DFT results

We ran r2SCAN on MnGeTe3 (R-3) and found that its net magnetization is 0.8 Bohr magnetons per atom.
When an In dopant on a Ga site (site 1 of 3) in Ga7Te10 (R32) (1 in 14) is calculated with HSE06 (remark: doubtful: it includes the strain energy of another functional's geometry), the energy of substitution is 0.0 eV.
When TiTaTe (P4/nmm) is calculated with vdW-DF-cx, the near-Fermi-level density of states (DOS, window half-width ≈ 0.4 eV) is 0.706 states/eV per atom.
When a Zr dopant on a Ti site in TiPdSi (P-62m) (1 in 9) is calculated with r2SCAN, the near-Fermi-level density of states (DOS, window half-width ≈ 0.4 eV) is 0.563 states/eV per atom.
We ran r2SCAN+SOC on a neutral missing Se atom in BaCu2GeS3Se (P1) (32-atom cell, from the pure elements) (remark: doubtful: it includes the strain energy of another functional's geometry) and found that its formation energy E_f is 1.7 eV.
We ran r2SCAN+D3(BJ) on WTiMo2S8 (Pmm2) and found that its lattice parameter a is 3.196 angstrom, its unit-cell parameter b is 12.19 angstrom and its lattice constant c is 5.574 angstrom.
We ran r2SCAN on Sc6Sn2O (0001) (P-3m1) (10.2 Å film) and found that its surface energy is 1.3 J/m2.
We ran r2SCAN on CrSi2 (chromium disilicide) (Fddd) and found that its lattice parameter a is 4.350 angstrom, its unit-cell parameter b is 7.592 angstrom and its lattice constant c is 8.413 angstrom.